Computed values

## trigonal WRuSi [P31m], arsenic atom occupying a silicon lattice site (3-fold site), 1 out of 9
DFT (PBEsol) results
remark: doubtful: the average over energy may be far from the value at the Fermi level itself, and can even change the other way
DOS near E$_{F}$ (about ±0.4 eV): 0.840 states/eV per atom

## rhombohedral Sc$_{3}$AlN$_{4}$ [R-3m], (11-20) surface, slab thickness = 4.7 Å
DFT (PBEsol) results
calculated band-gap energy: 0.0 eV

## CsRbScInF6 [F-43m]
HSE06 hybrid DFT results
calculated band-gap energy: 5.0 eV

## In4Al4S3Se5 [Pm]
PBE+D3(BJ) results
volume: 26 Å³/atom

## monoclinic NbVO$_{5}$ [Cm], (010) surface, slab thickness = 5.5 Å
DFT (PBE) results
ionization potential (IP): 6.7 eV

## hexagonal Hf$_{4}$Sn$_{3}$ [P6/mmm]
DFT (PBEsol) results
DOS near E$_{F}$ (about ±0.4 eV): 0.614 states/eV per atom

## wurtzite BN, (11-20) surface, slab thickness = 5.1 Å
DFT (PBE) results
ionization potential (IP): 6.6 eV

## monoclinic Sc$_{2}$InAlN$_{4}$ [P2/m], strontium atom occupying a scandium lattice site (site 1 of 2), at a (001) biaxial strain of -0.5% (ordered structure's axes), site fraction 1/8
DFT (PBE) results
remark: doubtful: the moment doesn't fit the electron count, so bands are partly filled on this k-mesh
total spin magnetic moment of the cell: 0.528 Bohr magnetons
maximum site-projected spin moment: 0.083 Bohr magnetons

## hexagonal Ge$_{3}$Si$_{3}$N$_{8}$ [P-6], indium atom occupying a silicon lattice site, 1 out of 6
PBE+D3(BJ) results
remark: doubtful: it includes the strain energy of another functional's geometry
substitution energy E$_{sub}$: 5.5 eV

## hexagonal PbCdSSe [P6$_{3}$mc], (10-10) surface, slab thickness = 3.6 Å
DFT (PBE) results
calculated band-gap energy: 1.4 eV

## tetragonal Ga$_{2}$NAs [P-4m2]
r2SCAN meta-GGA results
calculated band-gap energy: 0.0 eV

## HfZrTiN3 [I4mm], neutral Zr vacancy, 30-atom cell, from the pure elements
PET-MAD-S 1.6 (machine-learned potential) results
defect formation energy: 2.8 eV

## tetragonal Pt$_{2}$Si [I4/mmm], (100) surface, slab thickness = 3.9 Å
SevenNet-l3i5 (machine-learned potential) results
remark: doubtful
γ$_{surf}$: 1.3 J/m2

## CdZn2In2O6 [R3m]
DFT-LDA results
remark: doubtful: it includes the strain energy of another functional's geometry
formation enthalpy: -1.6 eV per atom

## tetragonal InTe [I4/mcm], (101) surface, slab thickness = 8.1 Å
DFT (PBEsol) results
mean nearest-neighbour distance: 2.864 Å
slab thickness between the outermost nuclei: 6.231 Å
shortest interatomic distance: 2.652 Å

## monoclinic TiSnSe$_{4}$ [P2/m], two-dimensional structure, 1 layer thick
PBE+D3(BJ) results
formation enthalpy: -0.6 eV per atom

## monoclinic TiSn$_{2}$S$_{6}$ [C2/m], two-dimensional structure, 1 layer thick
PET-OMat-S+D3(BJ) (machine-learned potential) results
cleavage energy: 0.4 J/m2

## rhombohedral In$_{3}$Ga$_{3}$PAs$_{5}$ [R3], neutral missing arsenic atom (site 3 of 3), relative to the pure elements, supercell of 24 atoms
PBE+D4 results
remark: doubtful: it includes the strain energy of another functional's geometry
defect formation energy: 2.6 eV

## RbKAs2F12 [P-1], Ge substituting for As, 1 in 4
DFT (PBEsol) results
remark: doubtful
substitution energy E$_{sub}$: 1.6 eV

## ScFeCl$_{6}$, two-dimensional structure
DFT (PBE) results
remark: doubtful
WF: 6.5 eV

## triclinic BiSbSeTe$_{2}$ [P-1], neutral selenium antisite on the bismuth site, relative to the pure elements, supercell of 30 atoms
PBE+D3(BJ) results
remark: doubtful
defect formation energy: 1.5 eV

## monoclinic GeSi$_{2}$N$_{4}$ [P2$_{1}$/m], (010) surface, slab thickness = 5.9 Å
DFT (PBE) results
remark: doubtful: it includes the strain energy of another functional's geometry
γ$_{surf}$: 2.3 J/m2

## PbF2 [Fm-3m], (111) surface, 10.2 Å film
DFT (PBEsol) results
conduction band minimum below the vacuum level: 2.4 eV

## Ti4O5 [I4/m], (100) surface, 6.6 Å film
r2SCAN+D3(BJ)-ATM results
γ$_{surf}$: 1.8 J/m2